Computed values

trigonal SiTe2(10-10) on a m-LaVO4(001) substrate
functional: r2SCAN+rVV10
d_min (film–substrate): 3.15 angstrom
interface dipole: -1.62 eV

rhombohedral NaErS2(0001) on a cubic SrTe(100) substrate
functional: r2SCAN+rVV10
W_sep: 0.34 J/m2
d_min (film–substrate): 2.96 angstrom
interface dipole: -1.33 eV

P-6m2 WN(10-10) on Fd-3m TiW(100) [bcc (100)]
functional: r2SCAN+rVV10
W_sep: 3.68 J/m2
d_min (film–substrate): 1.95 angstrom
ΔΦ (WN relative to TiW): 1.19 eV

Re(0001) on Zr-ended SrZrO3(101) (orthorhombic perovskite structure)
functional: r2SCAN+rVV10 with HSE06 band edges
Schottky barrier height for electrons: 1.98 eV

Fm-3m Rh(111) on Pnma SrV2O6(001)
functional: r2SCAN+rVV10
remark: this method failed a lab check: work of separation
W_sep: 1.20 J/m2

cubic SrHg(110) on a tetragonal Ta3B2(110) substrate
functional: r2SCAN+rVV10
W_sep: 2.23 J/m2
d_min (film–substrate): 2.47 angstrom
ΔΦ (SrHg relative to Ta3B2): -1.98 eV

gallium occupying Ge or Si lattice sites at the interface of Si0.75Ge0.25 on (001)-oriented silicon, 1.69×10¹⁴/cm²
functional: HSE06 hybrid DFT
remark: the alloy is an ordered stand-in
relative energy when substituting for Si in the bulk-like region of Si (main interface site = 0): 0.17 eV
relative energy E_rel at the silicon site in the 1st atomic plane of Si0.75Ge0.25 (main interface site taken as zero): 0.04 eV
energy for Si-site substitution in the second Si0.75Ge0.25 atomic layer with respect to the main interfacial site: 0.00 eV
energy at the Si site in bulk Si0.75Ge0.25 relative to the main interface site: -0.04 eV

Fd-3m PrMg2(110) on F-43m BAs(110)
functional: r2SCAN+rVV10
d_min (film–substrate): 2.45 angstrom
interface dipole: -1.66 eV